Simulation summary

Task: estimate the r2SCAN result for gamma-tellurium dioxide (P2<sub>1</sub>2<sub>1</sub>2<sub>1</sub>).
Answer: bulk modulus B 28 GPa
Experiment gives TeO2 (paratellurite, P41212) a bulk modulus of 43.7 GPa (298 K, adiabatic).

Task: estimate the r2SCAN result for ordered ScIn<sub>0.5</sub>Al<sub>0.5</sub> (P4/mmm).
Answer: bulk modulus B 77 GPa

Task: estimate the r2SCAN result for Zn<sub>2</sub>Ge<sub>2</sub>As<sub>3</sub>P (C2).
Answer: bulk modulus B 73 GPa

Q: What does r2SCAN+rVV10 give for Ir<sub>5</sub>Ta<sub>3</sub> (Cmmm)?
A: The bulk modulus B is 320 GPa.

Q: What does r2SCAN+rVV10 give for potassium aurate (Pmmm)?
A: The bulk modulus B is 63 GPa.

Q: What does r2SCAN give for SrPtCd (Pnma)?
A: The bulk modulus B is 67 GPa.

Task: estimate the r2SCAN+rVV10 result for InSiAs (Imm2).
Answer: bulk modulus B 68 GPa

Task: estimate the r2SCAN result for Hf6N (P-31m).
Answer: bulk modulus B 133 GPa

Q: What does r2SCAN give for AuBe2 (Fd-3m)?
A: The bulk modulus B is 160 GPa.

Task: estimate the r2SCAN+rVV10 result for Be<sub>2</sub>PN<sub>3</sub> (Cmc2<sub>1</sub>).
Answer: bulk modulus B 234 GPa

Task: estimate the r2SCAN result for ULi<sub>4</sub>O<sub>5</sub> (I4/m).
Answer: bulk modulus B 88 GPa

Task: estimate the r2SCAN result for TiLaN<sub>2</sub> (Pmmn).
Answer: bulk modulus B 170 GPa

Q: What does r2SCAN give for Ti<sub>4</sub>N (C2/m)?
A: The bulk modulus B is 151 GPa.

Q: What does r2SCAN+rVV10 give for HgAg<sub>2</sub>SiTeSe<sub>3</sub> (Cm)?
A: The bulk modulus B is 39 GPa.

Q: What does r2SCAN+rVV10 give for CdSiAsP (I2<sub>1</sub>2<sub>1</sub>2<sub>1</sub>)?
A: The bulk modulus B is 78 GPa.

Task: estimate the r2SCAN result for NbBaS<sub>3</sub> (Pm-3m).
Answer: bulk modulus B 89 GPa

Task: estimate the r2SCAN+U+rVV10 result for Ti<sub>3</sub>Ca<sub>4</sub>O<sub>10</sub> (Pbca).
Answer: bulk modulus B 174 GPa

Task: estimate the r2SCAN result for Au<sub>2</sub>Mg<sub>3</sub>Tm (P-62m).
Answer: bulk modulus B 73 GPa

Task: estimate the r2SCAN result for Bi<sub>2</sub>AuZr<sub>6</sub> (P-62m).
Answer: bulk modulus B 114 GPa

Q: What does r2SCAN+rVV10 give for elpasolite BiNaCs<sub>2</sub>Br<sub>6</sub>?
A: The bulk modulus B is 20 GPa.

Task: estimate the r2SCAN result for CoCaBaN<sub>2</sub> (C2/m).
Answer: bulk modulus B 58 GPa

Task: estimate the r2SCAN+U result for orthorhombic CoLa<sub>2</sub>O<sub>4</sub>.
Answer: bulk modulus B 135 GPa

Task: estimate the r2SCAN+rVV10 result for SbAsTe<sub>3</sub> (C2/m).
Answer: bulk modulus B 26 GPa

Q: What does r2SCAN give for SnGa<sub>4</sub>O<sub>8</sub> (C2/m)?
A: The bulk modulus B is 165 GPa.